Calculated properties

In experiments on ZnSe (zincblende, F-43m), the static permittivity is 9.2. We ran PBEsol on zinc(II) selenide (space group R3m, rhombohedral) (remark: doubtful) and found that its static dielectric constant is 10.1.